DFT results

## β-Pd2As, at the r2SCAN equilibrium geometry
HSE06 + Boltzmann transport with a constant mean free path results
remark: the same calculation in r2SCAN missed its lab check
apparent carrier density 1/(e·abs(⟨R_H⟩)) at 295 K: 32.0 ×10²² cm⁻³
μ_H/λ at 295 K (mean free path λ in nm): 0.131 cm² V⁻¹ s⁻¹

## indium tantalum sulfide InTaS2 [P63/mmc], at the r2SCAN equilibrium geometry
PBEsol + Boltzmann transport with a constant mean free path results
remark: the same calculation in r2SCAN missed its lab check; without dispersion, so weakly bound layers or chains may lie too far apart; so anisotropic that a polycrystal's value can lie far from the mean
apparent carrier density 1/(e·abs(⟨R_H⟩)) at 295 K: 3.95 ×10²² cm⁻³
μ_H/λ at 295 K (mean free path λ in nm): 0.692 cm² V⁻¹ s⁻¹

## Ba-Ga-Pb compound Ba5Ga5Pb [P-6m2], at the r2SCAN equilibrium geometry
HSE06 + Boltzmann transport with a constant mean free path results
remark: the same calculation in r2SCAN missed its lab check; may not be converged
apparent carrier density 1/(e·abs(⟨R_H⟩)) at 295 K: 0.669 ×10²² cm⁻³
μ_H/λ at 295 K (mean free path λ in nm): 2.51 cm² V⁻¹ s⁻¹

## θ-TaN [P-6m2], r2SCAN structure
r2SCAN + spin-orbit coupling + Boltzmann transport with a constant mean free path results
remark: the same calculation in r2SCAN missed its lab check; its Fermi surface is small, so slight doping could change this greatly
apparent carrier density 1/(e·abs(⟨R_H⟩)) at 295 K: 0.00944 ×10²² cm⁻³
μ_H/λ at 295 K (mean free path λ in nm): 9.79 cm² V⁻¹ s⁻¹